First-principles data

orthorhombic KThP$_3$O$_{10}$ (P2$_1$2$_1$2$_1$, orthorhombic) by r²SCAN -> magnetization M 0.0 μB/atom